Computed values

According to r²SCAN+rVV10, monoclinic C6H16N2O6P2Pb (C2/c) has an elastic shear modulus of 9.7 GPa, a Young's modulus of 25.6 GPa, a Poisson coefficient of 0.33, a crystallographic density Dx of 2.68 g/cm^3, a bulk modulus −V(∂P/∂V) of 22.4 GPa and an elastic anisotropy index Aᵁ of 2.1. At the HSE06 hybrid DFT level, orthorhombic KAuSe5 (Ibam) shows a calculated direct band gap of 1.78 eV, a calculated energy gap including spin-orbit interaction of 1.75 eV and a calculated lowest direct bandgap including spin-orbit interaction of 1.75 eV.